{"compound": "otherwise Cl-covered Si(001)-2×1", "system": "reaction Ge2H6(g) → Ge2H5* + H* (dissociative adsorption) at the two atoms of one dimer (bare Si and bare Si), 2.36 nm² cell", "method": "r2SCAN+rVV10", "transition-state shift in the cell's outward dipole with respect to the surface before the reaction step [e Å]": 0.52, "Hirshfeld charge on the reacting Ge atom in the transition state [e]": 0.26, "Hirshfeld charge on the reacting H atom in the transition state [e]": -0.07, "change in the cell's outward dipole (with the products adsorbed, from the surface before the step) [e Å]": 0.17}